Computed values

Crystal; Symmetry; Case; Functional; Remark; Result
α-quartz SiO2; P3221; B on Si's site next to Hf on Si's site, charge 0, spin 1/2, about C1 symmetry, nucleus: Si with 4 O at 1.61 to 1.63 Å, 3.89 Å from the atom with the most spin; r2SCAN on HSE06 geometries; -; spin-up minus spin-down electron count in the atom's Voronoi cell -0.001 electrons
o-hafnium dioxide; Pca2₁, #29; Ta-on-Hf substitution neighboring a Sr-on-Hf substitution, charge -2, spin 1/2, about C1 symmetry, nucleus: Ta with 7 O at 1.90 to 2.30 Å, part of the defect and with the most spin; r2SCAN on HSE06 geometries; the electron may be partly the host's own; spin-up minus spin-down electron count in the atom's Voronoi cell 0.682 electrons
hexagonal La2O3; P-3m1; Si on La's site next to interstitial O, charge +2, spin 1/2, about Cs symmetry, nucleus: La with 7 O at 2.31 to 2.73 Å, 3.3 Å from the atom with the most spin, mean of 2 alike; r2SCAN on HSE06 geometries; -; spin-up minus spin-down electron count in the atom's Voronoi cell 0.001 electrons
ordered Hf₀.₅Zr₀.₅O₂; Pc, #7; Si-on-Hf substitution neighboring a Si-on-Hf substitution, polar orthorhombic phase, Hf and Zr in alternate (001) planes, charge +1, spin 1/2, about C1 symmetry, nucleus: Si with 4 O at 1.64 to 1.67 Å, part of the defect, 2.88 Å from the atom with the most spin; HSE06; a lower, rearranged state exists; "spin-up minus spin-down electron count in the atom's Voronoi cell -0.003 electrons; p-projected spin magnetization within the atom's PAW sphere -0.001 electrons; Nd↑ − Nd↓ in the atom's PAW sphere -0.001 electrons"
zircon-type hafnium orthosilicate; -; Fe-on-Hf substitution, charge -1, spin 5/2, about D2d symmetry, nucleus: Si with 4 O at 1.62 to 1.63 Å, 3.56 Å from the atom with the most spin, mean of 4 alike; DD-PBE0 on HSE06 geometries; -; spin-up minus spin-down electron count in the atom's Voronoi cell 0.005 electrons
beta-silicon nitride; -; Ag-on-Si substitution, charge -2, spin 1/2, about Cs symmetry, nucleus: Si with 4 N at 1.66 to 1.75 Å, 3.13 Å from the atom with the most spin; PBEsol on HSE06 geometries; -; spin-up minus spin-down electron count in the atom's Voronoi cell 0.005 electrons
baddeleyite (zirconium oxide); -; F-on-O substitution neighboring a Cl-on-O substitution, charge -1, spin 1/2, on the O site with 3 Zr at a mean 2.09 Å and the O site with 3 Zr at a mean 2.09 Å, about C1 symmetry, nucleus: Zr with 5 O at 2.11 to 2.27 Å, 1 F at 2.35 Å and 1 Cl at 2.41 Å, 4.52 Å from the atom with the most spin; DD-PBE0 on HSE06 geometries; this charge is never the stable one; spin-up minus spin-down electron count in the atom's Voronoi cell -0.004 electrons
diamond-cubic germanium; Fd3̄m, #227; Fe substitutional, at the measured lattice, charge -2, spin 2, about D2d symmetry, nucleus: Ge with 4 Ge at 2.43 to 2.45 Å, 6.17 Å from the atom with the most spin, mean of 4 alike; r2SCAN on HSE06 geometries; -; spin-up minus spin-down electron count in the atom's Voronoi cell 0.009 electrons
wurtzite aluminum nitride; -; S-on-N substitution neighboring a Li-on-Al substitution, charge +2, spin 3/2, about C3v symmetry, nucleus: Al with 4 N at 1.87 to 1.89 Å, 1.89 Å from the atom with the most spin, mean of 6 alike; DD-PBE0 on HSE06 geometries; the ground state is unsure; spin-up minus spin-down electron count in the atom's Voronoi cell -0.003 electrons
4H-silicon carbide; P6₃mc, #186; Ti-on-Si substitution neighboring a N-on-C substitution, 4H polytype, charge 0, spin 1/2, on the hexagonal site of C and the quasi-cubic site of Si, about Cs symmetry, nucleus: Si with 4 C at 1.83 to 1.90 Å, 3.11 Å from the atom with the most spin, mean of 2 alike; r2SCAN on HSE06 geometries; -; spin-up minus spin-down electron count in the atom's Voronoi cell 0.010 electrons
silicon-I; -; Se substitutional neighboring a Ga substitutional, charge 0, spin 1/2, about C3v symmetry, nucleus: Si with 4 Si at 2.36 Å, 5.84 Å from the atom with the most spin, mean of 3 alike; r2SCAN on HSE06 geometries; probably depends on the cell's size; spin-up minus spin-down electron count in the atom's Voronoi cell 0.005 electrons
cubic yttrium(III) oxide; -; O self-interstitial neighboring an O self-interstitial, charge -1, spin 1/2, about C1 symmetry, nucleus: Y with 7 O at 2.22 to 2.47 Å, 2.31 Å from the atom with the most spin; HSE06; this charge is never the stable one; "spin-up minus spin-down electron count in the atom's Voronoi cell 0.009 electrons; atomic s spin population ρs (PAW sphere) 0.001 electrons; p-projected spin magnetization within the atom's PAW sphere 0.009 electrons; Nd↑ − Nd↓ in the atom's PAW sphere 0.010 electrons; f-orbital spin population in the atom's PAW sphere 0.003 electrons"
beta-gallia; -; Pd-on-Ga substitution, charge -1, spin 1, on the Ga site with 6 O at a mean 2.00 Å, about Cs symmetry, nucleus: Ga with 4 O at 1.84 Å, 3.29 Å from the atom with the most spin; PBEsol on HSE06 geometries; -; spin-up minus spin-down electron count in the atom's Voronoi cell 0.001 electrons
α-Al2O3; R-3c; C on Al's site next to Ca on Al's site, charge -3, spin 1/2, about C1 symmetry, nucleus: Al with 3 O at 1.77 to 1.86 Å and 1 C at 2.04 Å, 2.04 Å from the atom with the most spin; DD-PBE0 on HSE06 geometries; -; spin-up minus spin-down electron count in the atom's Voronoi cell 0.013 electrons
wurtzite GaN; P63mc; F on N's site next to Mn on Ga's site, charge +1, spin 5/2, about Cs symmetry, nucleus: Mn with 3 N at 2.02 to 2.03 Å and 1 F at 2.29 Å, part of the defect and with the most spin; DD-PBE0 on HSE06 geometries; -; spin-up minus spin-down electron count in the atom's Voronoi cell 4.552 electrons
cassiterite (stannic oxide); -; Cd-on-Sn substitution, charge +1, spin 3/2, about C1 symmetry, nucleus: Sn with 6 O at 2.05 to 2.07 Å, 3.77 Å from the atom with the most spin, mean of 2 alike; HSE06; -; "spin-up minus spin-down electron count in the atom's Voronoi cell -0.002 electrons; atomic s spin population ρs (PAW sphere) -0.003 electrons; p-projected spin magnetization within the atom's PAW sphere -0.002 electrons; Nd↑ − Nd↓ in the atom's PAW sphere 0.004 electrons; f-orbital spin population in the atom's PAW sphere 0.001 electrons"
zinc-blende gallium(III) arsenide; -; Pt interstitial defect, charge +1, spin 1/2, about C1 symmetry, nucleus: Ga with 4 As at 2.44 to 2.46 Å, 2.44 Å from the atom with the most spin; DD-PBE0 on HSE06 geometries; -; spin-up minus spin-down electron count in the atom's Voronoi cell 0.001 electrons
diamond (carbon); -; Ge-vacancy complex, charge -1, spin 1/2, about C2h symmetry, nucleus: C with 3 C at 1.51 to 1.54 Å and 1 Ge at 2.00 Å, 2.74 Å from the atom with the most spin, mean of 2 alike; r2SCAN on HSE06 geometries; -; spin-up minus spin-down electron count in the atom's Voronoi cell -0.011 electrons
zinc-blende gallium(III) phosphide; F4̄3m, #216; Si-on-P substitution, charge 0, spin 1/2, about Cs symmetry, nucleus: P with 4 Ga at 2.35 to 2.38 Å, 3.84 Å from the atom with the most spin; HSE06; "probably depends on the cell's size; sensitive to the k-mesh"; "spin-up minus spin-down electron count in the atom's Voronoi cell 0.028 electrons; atomic s spin population ρs (PAW sphere) 0.001 electrons; p-projected spin magnetization within the atom's PAW sphere 0.018 electrons"
rutile titania; P4₂/mnm, #136; Pd-on-Ti substitution, charge +1, spin 1/2, about C1 symmetry, nucleus: Ti with 6 O at 1.80 to 2.16 Å, 2.16 Å from the atom with the most spin; DD-PBE0 on HSE06 geometries; a lower, rearranged state exists; spin-up minus spin-down electron count in the atom's Voronoi cell -0.015 electrons
Si2N2O; Cmc21; C on N's site next to C on N's site, charge -1, spin 1/2, about C1 symmetry, nucleus: Si with 1 O at 1.64 Å, 2 N at 1.74 to 1.75 Å and 1 C at 1.76 Å, 4.47 Å from the atom with the most spin; PBEsol on HSE06 geometries; -; spin-up minus spin-down electron count in the atom's Voronoi cell 0.021 electrons
zircon-type ZrSiO₄; -; H interstitial defect, charge 0, spin 1/2, about C1 symmetry, nucleus: O with 1 Si at 1.61 Å and 2 Zr at 2.21 to 2.22 Å, 2.22 Å from the atom with the most spin; r2SCAN on HSE06 geometries; this charge is never the stable one; spin-up minus spin-down electron count in the atom's Voronoi cell 0.029 electrons
zinc-blende Si₀.₅Ge₀.₅; -; Si vacancy neighboring a Sn-on-Ge substitution, an ordered alloy, charge 0, spin 1, about C3v symmetry, nucleus: Sn with 3 Si at 2.69 to 2.70 Å, part of the defect, 3.12 Å from the atom with the most spin; PBEsol on HSE06 geometries; "the ground state is unsure; probably depends on the cell's size"; spin-up minus spin-down electron count in the atom's Voronoi cell 0.022 electrons